Formula, Space group, Case, Functional, Result
Rh4As, Cmmm, compare: mixture, DFT-PBE, volume per atom (PBE) 15.22 Å3/atom; ΔEf (PBE) -0.090 eV atom⁻¹; max. atomic moment μ_max (PBE) 0.00 μ_B
TaNBr, Pmmn, compare: mixture, DFT-PBE, volume per atom (PBE) 22.22 Å3/atom; ΔEf (PBE) -1.001 eV atom⁻¹
PbBiTe, P3m1, compare: mixture, DFT-PBE, volume per atom (PBE) 34.39 Å3/atom; ΔEf (PBE) 0.012 eV atom⁻¹